Relaxed structures from a DFT study of La on Si's site in a stack of amorphous SiO2 between TaN(001) electrodes with 4.0 more O per nm²

They can include metastable forms and reference structures, such as a clean host or a free molecule. Learned potentials proposed many of the starting structures, and made any amorphous part.

A periodic cell (LaN65O104Si46Ta65), relaxed in HSE06:
281
Lattice="11.2093 0 0 0 11.2093 0 0.1542 0.5646 28.8184" pbc="T T T"
N 4.259 1.542 0.047
Ta 3.775 3.671 0.05
Ta 1.282 5.432 0.027
N 8.617 2.362 0.079
Ta 10.796 2.988 0.104
N 1.708 3.196 0.127
N 5.962 4.14 0.112
N 7.74 6.776 0.124
Ta 9.929 7.102 0.104
N 0.883 7.624 0.096
N 9.473 9.274 0.113
N 6.909 11.104 0.08
N 11.174 0.737 0.163
Ta 2.119 0.922 0.222
N 10.283 5.025 0.191
N 3.407 5.946 0.161
Ta 7.177 8.911 0.171
Ta 9.106 0.163 0.304
N 8.179 4.649 1.619
N 6.405 1.991 2.122
Ta 5.222 8.569 2.063
Ta 2.567 10.223 2.068
Ta 4.154 1.691 2.24
N 4.025 3.893 2.169
N 1.114 5.277 2.177
N 5.547 6.351 2.192
N 3.046 8.084 2.232
Ta 9.499 9.499 2.232
N 8.833 0.458 2.338
Ta 11.031 0.588 2.319
Ta 8.531 2.632 2.318
N 10.803 2.836 2.272
Ta 1.886 3.236 2.286
Ta 6.197 4.217 2.327
Ta 3.24 5.941 2.293
Ta 7.794 6.608 2.342
N 9.931 7.237 2.264
Ta 0.962 7.47 2.309
N 7.438 8.763 2.31
N 0.448 9.687 2.276
N 4.676 10.733 2.267
Ta 6.8 10.884 2.258
N 2.002 1.093 2.36
Ta 10.159 4.968 2.37
Ta 6.497 2.176 4.3
Ta 3.791 3.613 4.316
Ta 1.334 5.551 4.318
Ta 5.673 6.304 4.342
N 5.049 8.392 4.284
N 2.546 10.198 4.34
Ta 9.127 0.181 4.442
N 0.036 0.892 4.441
N 4.437 1.488 4.367
Ta 10.584 2.949 4.362
Ta 9.791 7.019 4.351
N 6.903 11.183 4.372
N 1.568 3.361 4.497
Ta 8.153 4.616 4.459
N 3.533 5.814 4.464
N 0.687 7.693 4.459
Ta 7.189 8.954 4.495
N 9.405 9.194 4.451
Ta 4.752 10.539 4.527
Ta 2.227 1.223 4.601
N 8.581 2.372 4.551
N 5.931 4.214 4.565
N 7.703 6.793 4.629
Ta 2.914 7.973 4.596
Ta 0.321 9.867 4.583
N 10.375 5.022 4.67
Ta 4.12 1.601 6.526
N 6.301 1.883 6.493
Ta 5.271 8.606 6.533
Ta 6.728 10.919 6.518
N 8.888 0.378 6.555
Ta 11.114 0.54 6.577
N 3.861 3.835 6.56
N 8.128 4.58 6.627
Ta 3.281 6.031 6.623
Ta 0.992 7.516 6.604
Ta 2.389 10.269 6.572
N 10.73 2.783 6.717
Ta 1.83 3.242 6.677
N 1.228 5.372 6.718
N 5.542 6.342 6.707
N 9.943 7.154 6.68
N 3.099 8.216 6.709
N 7.436 8.78 6.691
Ta 9.467 9.442 6.657
N 4.543 10.681 6.717
N 1.968 1.131 6.784
Ta 8.416 2.487 6.784
Ta 5.94 4.085 6.789
N 0.377 9.588 6.839
Ta 10.34 4.932 6.938
Ta 7.762 6.649 6.888
Ta 6.488 2.213 8.643
N 4.242 1.598 8.67
N 5.117 8.526 8.705
N 2.5 10.217 8.75
N 6.795 11.098 8.676
Ta 8.999 11.321 8.747
N 11.127 0.66 8.778
Ta 3.9 3.776 8.833
Ta 8.324 4.623 8.841
N 3.379 5.902 8.754
Ta 9.81 7.166 8.782
N 0.822 7.542 8.796
Ta 2.885 8.048 8.808
N 9.441 9.235 8.841
N 8.654 2.43 8.891
N 1.726 3.28 8.893
Ta 7.232 8.874 8.917
Ta 4.784 10.625 8.861
Ta 2.057 1.112 8.963
Ta 10.756 2.949 8.97
N 6.116 4.307 8.961
Ta 5.635 6.366 8.977
Ta 1.163 5.346 9.129
N 7.728 6.762 9.139
Ta 0.385 9.77 9.065
N 10.32 5.098 9.244
O 8.672 11.267 10.596
O 3.12 8.299 10.67
O 4.556 10.856 10.745
O 2.389 1.06 10.818
O 4.059 3.731 10.756
O 5.157 6.661 10.822
O 7.005 8.988 10.783
O 10.899 2.464 10.898
O 0.175 9.503 10.933
O 1.429 5.466 11.024
O 8.999 3.955 11.519
O 6.594 3.337 11.613
O 9.481 7.773 11.588
Si 4.141 7.59 11.707
Si 3.629 0.547 11.751
Si 5 3.259 11.969
Si 9.898 2.703 12.118
O 7.516 5.87 12.154
Si 10.433 9.026 12.173
Si 8.454 11.266 12.175
O 4.549 1.747 12.307
Si 6.535 9.207 12.322
Si 7.678 4.276 12.423
O 5.009 8.707 12.514
O 8.8 1.565 12.552
Si 1.918 5.681 12.57
O 3.14 6.753 12.643
O 6.973 10.749 12.641
Si 8.425 7.083 12.703
O 9.553 10.234 12.743
O 3.003 10.935 12.977
O 5.04 4.249 13.227
O 7.451 8.24 13.237
O 2.522 4.396 13.323
O 0.683 6.041 13.521
O 11.176 8.455 13.477
O 10.444 3.069 13.598
O 9.367 6.574 13.89
O 8.038 3.969 13.959
Si 10.881 7.035 14.239
Si 3.831 4.508 14.273
Si 2.439 10.896 14.478
Si 9.318 3.312 14.78
O 0.818 11.203 14.756
O 4.249 5.838 15.082
O 2.214 9.354 15.117
O 3.708 3.306 15.313
O 3.264 0.61 15.5
O 8.739 1.974 15.533
O 6.226 2.539 15.654
O 10.007 4.315 15.83
O 10.97 7.142 15.836
Si 0.97 10.057 15.959
Si 7.377 1.7 16.396
Si 4.863 2.987 16.404
O 6.829 11.383 16.506
Si 4.768 5.868 16.638
O 10.776 9.517 16.596
O 6.028 6.88 16.72
O 8.629 7.886 16.925
Si 10.243 7.994 17.027
O 5.262 4.398 17.1
Si 3.193 0.57 17.201
O 1.698 10.786 17.196
Si 10.745 4.167 17.295
O 4.344 1.856 17.376
O 0.954 4.999 17.355
O 3.434 6.157 17.499
O 11.007 2.65 17.609
Si 7.114 7.744 17.569
O 4.298 10.601 17.57
O 6.494 9.194 17.748
Si 5.907 10.68 17.694
O 7.645 2.188 17.934
Si 2.246 5.376 18.282
O 2.248 1.417 18.394
O 9.663 4.81 18.35
La 11.025 0.636 18.491
O 10.8 7.645 18.488
O 2.84 4.017 18.963
O 7.271 7.043 18.993
O 6.261 11.47 19.059
Si 7.267 1.485 19.362
O 1.791 6.462 19.375
Si 2.624 2.515 19.53
O 0.59 10.27 19.729
Si 0.367 7.067 19.831
O 8.675 0.922 19.938
Si 9.613 4.834 19.97
O 3.922 1.877 20.26
O 6.44 2.516 20.348
O 1.335 2.6 20.538
O 10.762 5.832 20.455
Si 7.724 6.858 20.516
O 9.981 3.405 20.579
O 8.177 5.305 20.581
O 8.971 7.793 21.046
O 0.607 8.076 21.04
O 7.91 10.2 21.103
O 10.636 1.037 21.207
Si 0.465 9.682 21.187
Si 5.187 1.964 21.251
Si 11.116 2.548 21.317
Si 9.178 11.309 21.402
O 6.7 7.675 21.524
Si 7.918 8.793 21.843
O 10.231 10.049 21.873
O 5.959 0.778 22.079
O 1.747 10.146 22.096
O 4.414 2.592 22.567
O 8.53 0.839 22.751
O 11.189 3.011 22.866
Si 7.029 0.973 23.292
O 7.924 9.17 23.421
Si 2.455 10.145 23.514
O 3.697 11.214 23.59
Si 3.724 1.642 23.706
O 2.15 1.889 23.691
O 2.987 8.682 23.977
O 6.925 2.413 24.08
Si 0.756 2.478 24.159
O 6.528 11.177 24.459
O 1.328 10.445 24.629
O 8.84 7.537 24.935
Si 8.604 9.131 24.863
O 11.111 1.353 25.001
O 1.222 3.75 25.047
O 9.882 10.112 24.998
O 4.477 2.121 25.074
O 5.753 4.514 25.111
O 3.988 6.532 25.076
Si 5.904 2.899 25.23
O 10.613 5.624 25.23
Si 3.832 8.139 25.221
O 5.247 8.906 25.191
Si 11.219 10.964 25.332
Si 6.093 10.195 25.633
Si 0.445 4.707 26.045
Si 4.858 5.526 25.991
Si 9.514 6.541 25.957
O 7.564 9.568 26.118
O 8.498 5.523 26.718
O 3.152 8.438 26.707
O 6.476 2.598 26.763
O 5.318 10.984 26.809
O 5.722 6.538 26.948
O 0.283 10.7 26.92
O 10.882 3.662 27.038
O 4.002 4.554 26.978
O 1.338 5.705 26.962
O 10.178 7.548 27.045
Ta 8.154 4.916 28.481
Ta 6.59 2.584 28.648
Ta 3.146 8.638 28.578
N 5.276 8.926 28.621
N 2.779 10.706 28.566
Ta 0.63 10.373 28.746
Ta 4.936 11.027 28.721
Ta 5.818 6.935 28.805

A periodic cell (N65O104Si47Ta65), relaxed in HSE06:
281
Lattice="11.2093 0 0 0 11.2093 0 0.1542 0.5646 28.8184" pbc="T T T"
N 4.227 1.551 0.046
Ta 5.637 6.375 -0.003
N 11.143 0.73 0.144
N 8.593 2.369 0.081
Ta 10.762 2.988 0.13
N 1.682 3.2 0.142
Ta 3.745 3.679 0.051
N 5.938 4.153 0.114
Ta 1.268 5.441 0.085
N 7.717 6.78 0.127
Ta 9.893 7.104 0.11
N 0.846 7.617 0.092
N 9.458 9.286 0.117
N 6.884 11.111 0.084
Ta 2.082 0.942 0.223
N 10.256 5.035 0.207
N 3.386 5.961 0.164
Ta 7.163 8.925 0.215
Ta 9.079 0.167 0.309
N 8.151 4.648 1.619
Ta 2.534 10.181 2.048
N 6.384 1.983 2.122
Ta 5.225 8.574 2.095
Ta 4.143 1.697 2.245
N 4 3.9 2.165
N 1.089 5.267 2.215
N 5.528 6.348 2.196
N 3.038 8.075 2.236
Ta 9.498 9.493 2.243
N 8.813 0.45 2.331
Ta 11.02 0.58 2.32
Ta 8.505 2.628 2.322
N 10.786 2.826 2.29
Ta 1.875 3.222 2.307
Ta 6.171 4.214 2.337
Ta 3.223 5.948 2.294
N 9.911 7.226 2.276
Ta 0.945 7.47 2.313
N 0.436 9.677 2.3
N 4.642 10.729 2.263
Ta 6.771 10.874 2.266
N 1.998 1.065 2.358
Ta 10.131 4.955 2.381
Ta 7.771 6.603 2.351
N 7.44 8.763 2.35
Ta 6.473 2.155 4.3
Ta 3.788 3.603 4.31
Ta 1.326 5.539 4.326
Ta 5.66 6.292 4.345
N 5.038 8.391 4.308
N 2.531 10.179 4.335
Ta 9.115 0.172 4.427
N 4.415 1.482 4.392
Ta 10.577 2.926 4.371
Ta 9.777 7.001 4.369
N 6.891 11.162 4.38
N 0.023 0.866 4.453
N 1.568 3.348 4.511
Ta 8.137 4.598 4.463
N 3.52 5.801 4.476
N 0.675 7.673 4.464
Ta 7.182 8.937 4.533
N 9.399 9.184 4.463
Ta 4.73 10.541 4.547
Ta 2.208 1.194 4.62
N 8.567 2.358 4.555
N 5.921 4.197 4.585
N 7.691 6.776 4.634
Ta 2.902 7.959 4.604
Ta 0.32 9.85 4.605
N 10.367 5 4.672
N 6.282 1.871 6.501
Ta 6.708 10.904 6.529
N 8.867 0.356 6.551
Ta 11.094 0.499 6.599
Ta 4.091 1.57 6.564
N 3.837 3.794 6.568
N 8.16 4.534 6.632
Ta 3.277 5.998 6.644
Ta 0.991 7.486 6.614
Ta 5.276 8.586 6.556
Ta 2.414 10.223 6.582
N 10.727 2.755 6.742
Ta 1.827 3.156 6.667
N 1.25 5.327 6.709
N 5.54 6.321 6.7
N 9.944 7.128 6.68
N 3.105 8.175 6.721
N 7.448 8.741 6.689
Ta 9.466 9.432 6.677
N 1.945 1.058 6.817
Ta 8.415 2.446 6.794
Ta 5.935 4.077 6.814
N 0.389 9.552 6.835
N 4.538 10.652 6.761
Ta 10.383 4.922 6.939
Ta 7.756 6.603 6.887
Ta 6.495 2.16 8.65
N 4.223 1.571 8.706
N 5.111 8.49 8.724
N 6.777 11.092 8.704
N 11.117 0.631 8.789
Ta 8.264 4.604 8.81
N 3.391 5.862 8.768
Ta 9.826 7.102 8.791
N 0.83 7.499 8.799
Ta 2.888 8.011 8.819
N 9.443 9.184 8.847
N 2.504 10.18 8.771
Ta 8.984 11.287 8.751
N 8.65 2.399 8.91
N 1.753 3.228 8.858
Ta 4.009 3.779 8.858
Ta 7.229 8.884 8.882
Ta 4.763 10.585 8.912
Ta 2.068 1.086 9.009
Ta 10.739 2.91 8.979
N 6.156 4.268 9.041
Ta 5.635 6.328 8.962
Ta 0.371 9.752 9.009
Ta 1.126 5.289 9.052
N 7.729 6.759 9.121
N 10.261 5.027 9.252
O 8.672 11.235 10.621
O 3.125 8.254 10.692
O 4.169 3.666 10.79
O 5.192 6.619 10.831
O 7.005 8.965 10.77
O 4.532 10.812 10.827
O 2.381 0.991 10.892
O 10.984 2.353 10.908
O 0.2 9.438 10.895
O 1.407 5.374 10.992
O 9.501 7.639 11.489
O 6.704 3.145 11.737
O 9.13 3.806 11.651
Si 4.157 7.526 11.696
Si 3.619 0.511 11.839
Si 5.091 3.179 11.999
O 7.554 5.676 12.149
Si 10.464 8.89 12.081
Si 10.03 2.54 12.165
Si 8.498 11.141 12.194
Si 6.551 9.117 12.308
O 4.55 1.709 12.401
Si 7.797 4.107 12.509
Si 1.944 5.559 12.494
O 5.018 8.634 12.542
O 3.156 6.646 12.61
Si 8.441 6.945 12.6
O 8.949 1.399 12.655
O 9.563 10.046 12.722
O 7.021 10.639 12.706
O 5.144 4.233 13.223
O 2.593 4.274 13.249
O 7.465 8.082 13.163
O 3.027 11.005 13.196
O 11.257 8.289 13.354
O 0.758 5.863 13.539
O 10.594 2.894 13.66
O 9.411 6.431 13.765
O 8.19 3.826 14.069
Si 10.916 6.89 14.124
Si 3.881 4.513 14.181
O 0.642 11.419 14.542
Si 2.261 11.035 14.602
Si 9.45 3.054 14.815
O 4.195 5.886 14.979
O 3.866 3.351 15.302
O 1.88 9.648 15.439
O 8.831 1.716 15.543
O 6.355 2.425 15.625
O 2.992 0.768 15.738
O 10.882 6.963 15.732
Si 0.393 10.326 15.762
O 10.176 3.811 16.049
O 10.313 9.412 15.985
Si 5.109 3.151 16.307
Si 7.49 1.606 16.438
Si 4.752 5.937 16.503
O 6.904 11.313 16.603
O 5.801 7.139 16.651
Si 10.043 7.962 16.703
O 8.435 7.772 16.767
O 5.567 4.579 16.872
O 0.494 11.173 17.126
Si 3.562 0.909 17.229
O 3.433 5.931 17.42
O 4.518 2.175 17.452
Si 10.814 3.795 17.528
O 1.06 4.522 17.458
Si 7.004 7.747 17.548
O 4.397 10.803 17.616
Si 6.032 10.709 17.843
O 7.667 2.239 17.933
O 6.497 9.202 17.987
O 11.064 2.28 18.157
O 10.709 7.814 18.151
O 2.309 1.433 18.349
Si 2.26 5.255 18.28
Si 0.652 0.898 18.378
O 9.797 4.615 18.477
O 7.163 6.896 18.892
O 6.334 0.374 19.145
O 1.692 6.515 19.082
O 2.921 4.031 19.164
Si 7.296 1.658 19.426
Si 0.338 7.324 19.46
Si 2.673 2.55 19.729
O 0.632 11.195 19.67
Si 9.729 5.003 20.064
O 8.652 1.268 20.16
O 3.947 1.743 20.247
O 6.342 2.683 20.31
O 10.738 6.226 20.307
O 0.766 8.627 20.266
Si 7.7 6.944 20.413
O 8.258 5.428 20.598
O 1.401 2.566 20.686
O 10.228 3.722 20.834
O 8.912 7.985 20.781
Si 0.517 10.093 20.898
O 7.879 10.377 21.085
Si 5.199 2.02 21.274
O 6.688 7.776 21.413
Si 9.16 11.496 21.442
Si 11.182 2.674 21.548
O 10.247 10.174 21.502
O 10.578 1.24 21.626
Si 7.901 8.922 21.711
O 1.769 10.263 21.924
O 6.012 0.886 22.08
O 4.336 2.634 22.522
O 8.523 0.794 22.9
O 0.136 3.238 23.049
O 8.024 9.157 23.307
Si 7.019 1.005 23.362
Si 2.417 10.191 23.405
O 3.68 11.238 23.48
Si 3.716 1.656 23.7
O 2.151 1.893 23.76
O 2.929 8.729 23.915
O 6.915 2.448 24.127
Si 0.811 2.528 24.318
O 1.241 10.496 24.449
O 6.436 11.168 24.428
Si 8.626 9.121 24.79
O 8.893 7.53 24.875
O 4.486 2.115 25.05
O 9.879 10.132 24.968
O 11.127 1.388 25.082
O 5.689 4.545 25.105
O 3.918 6.566 25.07
O 5.182 8.918 25.138
O 1.339 3.741 25.243
O 10.637 5.617 25.245
Si 3.751 8.179 25.2
Si 5.883 2.939 25.271
Si 11.22 10.973 25.336
Si 6.068 10.166 25.611
Si 9.518 6.542 25.947
Si 4.798 5.565 25.995
O 7.55 9.531 26.003
Si 0.459 4.737 26.121
O 8.481 5.54 26.704
O 3.097 8.492 26.686
O 6.443 2.633 26.788
O 5.339 10.95 26.814
O 5.676 6.567 26.944
O 0.35 10.649 26.887
O 3.963 4.575 26.977
O 1.324 5.766 27.009
O 10.143 7.558 27.045
O 10.841 3.695 27.065
Ta 8.135 4.933 28.478
N 2.787 10.754 28.536
Ta 3.082 8.668 28.585
Ta 6.563 2.594 28.694
N 5.24 8.933 28.664
Ta 4.914 11.03 28.722
Ta 0.649 10.359 28.767
